Simulation summary

compound; symmetry; case; theory; remark; result
isolated neutral Kr–Bi atom pair; -; lowest electronic state found; scalar-relativistic r²SCAN; -; "HOMO eigenvalue at an interatomic distance of 0.8 Å -2.90 eV; HOMO eigenvalue at an interatomic distance of 0.9 Å -2.90 eV; HOMO eigenvalue at an interatomic distance of 1 Å -3.01 eV; HOMO eigenvalue at an interatomic distance of 1.1 Å -3.12 eV; HOMO eigenvalue at an interatomic distance of 1.2 Å -3.20 eV; HOMO eigenvalue at an interatomic distance of 1.3 Å -3.24 eV"
monoclinic β polymorph of Ga2O3 (C2/m) with O-site H doping (site fraction 2.78%, dopant density 1.6×10²¹/cm³); -; periodic array of neutral dopants, site beside 3 Ga (1 of them tetrahedral), at the undoped r2SCAN lattice, site symmetry m, no spin-orbit coupling; HSE06 on r²SCAN geometries; "not checked against measurements; another form is close in energy, and other methods may prefer it"; "v_doped/v_undoped (band velocity at the Fermi surface, supercell folding corrected) 0.80; spectral weight of the unfolded band at the Fermi surface 74 %; H band character at E_F 0.7 %; fraction of the band on the replaced host atom prior to doping, at the Fermi surface 1.5 %"
HfAl; Cmcm; interstitial Hf, in an open site, not as a dumbbell, lowest such form found; RPBE + dilute-defect thermodynamics with r²SCAN vibrations; not checked against measurements; "log10 of the equilibrium defect site fraction (per lattice site) at 400 °C, on-stoichiometry -29.0; log10 of the equilibrium defect concentration per lattice site at 400 °C with 0.2 at.% excess Al -31.9; log10 of the equilibrium defect concentration per lattice site at 400 °C with 0.2 at.% excess Hf -26.1"
Si at the symmetric Σ11 (113)[1-10] tilt GB in face-centered cubic Rh; -; substituting for Rh, 2.78 solute atoms per nm²; PBEsol + Landauer transport; "the same calculation in r2SCAN missed its lab check on pure metals' clean boundaries; may not be converged"; "solute-induced increase in specific grain boundary resistance 0.141 fΩ m²; RA product 0.342 fΩ m²; mean electron reflection probability 44.5 %; Landauer conductance per unit cross-sectional area 1.301 ×10¹⁵ S/m²"
gas-phase dissociative ionization e⁻ + TiF4(thf) → TiF3(thf)⁺ + F + 2 e⁻; -; thf: tetrahydrofuran; PBE0-D3(BJ)//ωB97X-D3(BJ); not checked against measurements; thermodynamic threshold (T = 0 K) 11.92 eV
H-covered Si(001)-2×1; -; "band of the Si-H stretch of SiH2 bonded to two Si (4 modes per cell) at the reacting site before the step H* + H* → H2(g) (with one atom from each of two neighbouring top atoms that aren't dimerised (SiH-H and SiH-H); each site atom also has an outer H), 2.4 nm² cell"; DFT (PBEsol); "not checked against measurements; rough, from few k-points"; integrated IR absorption intensity per cell, summed over both in-plane polarisations 390 km/mol
silanol-terminated α-cristobalite SiO2(101) (4.9 single silanols/nm²) with 0.6 OH/nm² replaced by Cl; -; 1.63 nm² cell; HSE06//r²SCAN+rVV10; -; modification-induced vacuum level shift, measured against the potential deep inside the slab 0.08 eV
gas-phase reaction ScBr3 → ScBr2 + Br; -; -; a collision-limit estimate on ωB97M(2)//PBE0-D3(BJ); not checked against measurements; "upper-limit estimate of log10(k_∞ / s⁻¹) at T = 200 °C -30.0; upper-limit estimate of log10(k_∞ / s⁻¹) at T = 300 °C -21.8; upper-limit estimate of log10(k_∞ / s⁻¹) at T = 400 °C -16.0"
decomposition of surface-bound C2H5 to surface-bound CH3 and CH2 on aluminum-terminated Al3Ta(110); -; -; r²SCAN+rVV10//rev-vdW-DF2; not checked against measurements; energy of reaction with all species adsorbed separately 0.21 eV
reduced-density amorphous InGaZnO4 (ρ = 5.24 g cm⁻³); -; "O atom (bonded to 2 In and 1 Ga; 2.18 Å from the defect) at an O vacancy (charge 0; the missing O was bonded to 1 In, 1 Ga and 1 Zn; nearest metals Ga at 1.4 Å, Zn at 1.8 Å, In at 2.2 Å, Zn at 3.0 Å and In at 3.5 Å)"; r2SCAN meta-GGA; "such values missed their lab check; a learned potential made the glass"; "oxygen-17 quadrupolar coupling C_Q 3.80 MHz; η_Q 0.71"
substrate-free 1L black phosphorus (phosphorene) with one adsorbed H atom; -; -; r²SCAN+rVV10 with spin–orbit coupling; such values missed their lab check; "(0/+) charge transition level above the VBM 0.37 eV; (0/+) charge transition level below the CBM 0.67 eV; vacuum-referenced (+1/0) charge transition level -4.83 eV; (-/0) charge transition level above the VBM 1.06 eV; (-/0) charge transition level below the CBM -0.03 eV; vacuum-referenced (0/-1) charge transition level -4.14 eV"
gaseous CoCp(NH3); -; name: ammine(cyclopentadienyl)cobalt; PBE0-D3(BJ)//ωB97X-D3(BJ); "not checked against measurements; a structure keeps a stray imaginary mode; the ion is at best metastable; a dipole-bound anion wouldn't show in this basis"; adiabatic electron affinity (anion is a weakly bound complex of fragments) -0.41 eV
an adlayer of CN on Ru/Si-terminated CsCl-type RuSi(110); -; 0.97 nm² cell; RPBE//rev-vdW-DF2; "not checked against measurements; the surface itself rearranges"; average formation energy per adsorbate at a coverage of 8.2 nm⁻², relative to gas-phase CH4, NH3 and H2 3.38 eV
a single Ru adatom on Cu(100) with Au in a quarter of its top layer; -; -; r²SCAN+rVV10; "this method missed its lab check on metal adatoms; the added element's arrangement is assumed; one such structure, met by chance"; adsorption energy from the isolated gas-phase atom, surface-incorporated or rearranged configuration -4.564 eV
the reaction SiClCH3* → CH3* + SiCl* on Si-terminated hexagonal MoSi2(10-11); -; -; harmonic transition-state theory on r²SCAN+rVV10//rev-vdW-DF2; the same calculation in rev-vdW-DF2 missed its lab check on barriers; "log10 of the forward rate constant in s⁻¹ at 200 °C 0.4; log10 of the forward rate constant in s⁻¹ at 300 °C 2.5; log10 of the forward rate constant in s⁻¹ at 400 °C 4.0; log10 of the reverse rate constant in s⁻¹ at 300 °C, per site at unit coverages 0.2"
bare Mo(110) surface; -; "C atom (in C12H11Mo; bonded to H and 2 C, and to Mo of the surface) of reacted Mo(C6H6)2 (split into C12H11Mo (on Mo) and H (on Mo)), coverage 0.89 per nm²"; r²SCAN ΔSCF on r²SCAN+rVV10 geometries; "not checked against measurements; other products may be lower"; "core-level C 1s binding-energy shift (relative to C bonded to H, 2 C and Mo in gaseous Mo(C6H6)2, after adding the adsorbate-free surface's work function) -1.26 eV; initial-state part of the C 1s shift (relative to C bonded to H, 2 C and Mo in gaseous Mo(C6H6)2, after adding the adsorbate-free surface's work function) 1.35 eV; final-state (screening) part of the C 1s shift (relative to C bonded to H, 2 C and Mo in gaseous Mo(C6H6)2, after adding the adsorbate-free surface's work function) -2.61 eV"